crystal, symmetry, case, functional, remark, result
Y4PdPtAl2, #25, 2 + 2 superlattice, r2SCAN+rVV10, -, density of states N(E) averaged over approximately E_F ± 0.4 eV 0.840 states/eV per atom
ordered Ta0.5Nb0.5N, #51, 1 + 1 superlattice, r2SCAN-L, doubtful: it includes the strain energy of another functional's geometry, enthalpy of formation -1.24 eV atom⁻¹
ordered Pd3Al0.5In0.5, #166, 2 + 2 superlattice, HSE06, -, density of states N(E) averaged over approximately E_F ± 0.4 eV 0.553 states/eV per atom
YAgGe, #194, -, r2SCAN+SOC, -, enthalpy of formation -0.66 eV atom⁻¹
MgMnSe2, #129, 4 + 4 superlattice, PBEsol, not the ground state, density of states N(E) averaged over approximately E_F ± 0.4 eV 0.284 states/eV per atom; spin polarisation of the electronic states near the Fermi level -5.01 %; maximum local spin moment 4.253 μB
TiNi2Ge2, I4/mmm, -, PBEsol, -, density of states N(E) averaged over approximately E_F ± 0.4 eV 0.763 states/eV per atom
SrPd2Ga, #59, -, r2SCAN, -, average volume per atom 21.9 A^3/atom
ordered Zn0.5Cd0.5Se0.25Te0.75, #160, 2 + 2 superlattice, CAM-B3LYP, "doubtful: differences from other cells or methods may come from unequal k-meshes, smearings or other settings", calculated band-gap energy 4.32 eV
Cu2C2N2SeS, Pc, 2 + 2 superlattice, HSE06, -, density ρ 3.142 g/cm3; average nearest-neighbor distance ⟨d_NN⟩ 1.496 Å; lattice parameter a 5.994 Å; lattice constant b 8.010 Å; lattice parameter c 6.919 Å; interaxial angle β in the conventional cell 112.5 °
La2TeSO2, #12, 4 + 4 superlattice, SevenNet-l3i5 (machine-learned potential), -, bulk modulus B 72 GPa
ordered Al0.5In0.5Se, #123, 1 + 1 superlattice, r2SCAN, -, density of states N(E) averaged over approximately E_F ± 0.4 eV 0.410 states/eV per atom
AlB2-type CrB2, P6/mmm, -, LDA, -, net spin moment 0.00 μB/atom